θ-alumina (#12), pair made of a substitutional F impurity at the O site and a substitutional Ga impurity at the Al site (F<sub>O</sub>–Ga<sub>Al</sub>), charge 0, spin 1/2, on the Al site with 4 O at a mean 1.77 Å and the O site with 3 Al at a mean 1.83 Å, about Cs symmetry, nucleus: O with 3 Al at 1.77 to 1.88 Å, 3.46 Å from the atom with the most spin, mean of 2 alike
functional: HSE06 hybrid DFT
remark: this charge is never the stable one
isotropic hyperfine interaction with the oxygen-17 nucleus: -10.5 MHz
anisotropic part b of the ¹⁷O hyperfine interaction (A∥ = a<sub>iso</sub> + 2b): -0.89 MHz
¹⁷O quadrupole coupling constant: 3.34 MHz
η: 0.22
atomic spin population (Voronoi partitioning): 0.009 electrons
s contribution to the site's PAW-sphere spin magnetisation: 0.001 electrons

monoclinic zirconia, pair made of a substitutional F impurity at the O site and a substitutional Nb impurity at the Zr site (F<sub>O</sub>–Nb<sub>Zr</sub>), charge 0, spin 1, on the O site with 3 Zr at a mean 2.09 Å, about C1 symmetry, nucleus: O with 3 Zr at 2.14 to 2.27 Å and 1 Nb at 2.28 Å, 2.28 Å from the atom with the most spin
functional: r²SCAN on HSE06 geometries
remark: in a test radical the isotropic part was over 25% off the all-electron value
isotropic hyperfine interaction with the oxygen-17 nucleus: -1.66 MHz
anisotropic part b of the ¹⁷O hyperfine interaction (A∥ = a<sub>iso</sub> + 2b): 1.24 MHz

monoclinic hafnium oxide (#14), pair made of a substitutional Zr impurity at the Hf site and an O self-interstitial (Zr<sub>Hf</sub>–O<sub>i</sub>), charge +1, spin 1/2, about C1 symmetry, nucleus: O with 2 Hf at 2.06 to 2.13 Å, 1 Zr at 2.10 Å and 1 O at 2.20 Å, 2.2 Å from the atom with the most spin
functional: PBEsol on HSE06 geometries
remark: this charge is never the stable one
isotropic hyperfine interaction with the oxygen-17 nucleus: -22.1 MHz
anisotropic part b of the ¹⁷O hyperfine interaction (A∥ = a<sub>iso</sub> + 2b): -32.1 MHz
¹⁷O quadrupole coupling constant: -2.20 MHz
atomic spin population (Voronoi partitioning): 0.202 electrons

α-quartz silica (#154), pair made of a substitutional Hf impurity at the Si site and a substitutional Zr impurity at the Si site (Hf<sub>Si</sub>–Zr<sub>Si</sub>), charge -1, spin 1/2, about C1 symmetry, nucleus: O with 1 Si at 1.59 Å and 1 Hf at 1.95 Å, 4.65 Å from the atom with the most spin
functional: r²SCAN on HSE06 geometries
remark: a lower, rearranged state exists; in a test radical the isotropic part was over 25% off the all-electron value
isotropic hyperfine interaction with the oxygen-17 nucleus: -22.9 MHz
anisotropic part b of the ¹⁷O hyperfine interaction (A∥ = a<sub>iso</sub> + 2b): -3.07 MHz

tetragonal germanium dioxide, pair made of a substitutional Ga impurity at the Ge site and a substitutional Ga impurity at the Ge site (Ga<sub>Ge</sub>–Ga<sub>Ge</sub>), charge 0, spin 1, about Cs symmetry, nucleus: O with 2 Ge at 1.96 to 2.02 Å and 1 Ga at 2.08 Å, 3.0 Å from the atom with the most spin
functional: PBEsol on HSE06 geometries
remark: not a gapped ground state in this method
isotropic hyperfine interaction with the oxygen-17 nucleus: -8.74 MHz
anisotropic part b of the ¹⁷O hyperfine interaction (A∥ = a<sub>iso</sub> + 2b): -32.4 MHz
¹⁷O quadrupole coupling constant: -2.16 MHz
atomic spin population (Voronoi partitioning): 0.435 electrons

β-gallium oxide, pair made of a substitutional Ca impurity at the Ga site and a substitutional Li impurity at the Ga site (Ca<sub>Ga</sub>–Li<sub>Ga</sub>), charge -2, spin 1/2, on the Ga site with 4 O at a mean 1.84 Å and the Ga site with 6 O at a mean 2.00 Å, about C1 symmetry, nucleus: O with 3 Ga at 1.84 to 1.96 Å, 2.76 Å from the atom with the most spin
functional: DD-PBE0 on HSE06 geometries
isotropic hyperfine interaction with the oxygen-17 nucleus: -4.03 MHz
anisotropic part b of the ¹⁷O hyperfine interaction (A∥ = a<sub>iso</sub> + 2b): -3.34 MHz
¹⁷O quadrupole coupling constant: 7.00 MHz
atomic spin population (Voronoi partitioning): 0.016 electrons

HZO (#7), pair made of a substitutional Sr impurity at the Hf site and a H interstitial defect (Sr<sub>Hf</sub>–H<sub>i</sub>), polar orthorhombic phase, Hf and Zr in alternate (001) planes, charge 0, spin 1/2, about C1 symmetry, nucleus: O with 1 O at 2.08 Å, 2 Zr at 2.21 to 2.31 Å and 2 Hf at 2.23 to 2.24 Å, 2.08 Å from the atom with the most spin
functional: r²SCAN on HSE06 geometries
remark: this charge is never the stable one; in a test radical the isotropic part was over 25% off the all-electron value
isotropic hyperfine interaction with the oxygen-17 nucleus: -86.2 MHz
anisotropic part b of the ¹⁷O hyperfine interaction (A∥ = a<sub>iso</sub> + 2b): -58.4 MHz

hafnon (hafnium silicate), pair made of a substitutional Ti impurity at the Hf site and a vacancy on the O sublattice (Ti<sub>Hf</sub>–V<sub>O</sub>), charge -1, spin 1/2, about Cs symmetry, nucleus: O with 1 Si at 1.68 Å and 2 Hf at 2.13 to 2.21 Å, 4.47 Å from the atom with the most spin
functional: r²SCAN on HSE06 geometries
remark: in a test radical the isotropic part was over 25% off the all-electron value
isotropic hyperfine interaction with the oxygen-17 nucleus: 3.29 MHz
anisotropic part b of the ¹⁷O hyperfine interaction (A∥ = a<sub>iso</sub> + 2b): 0.51 MHz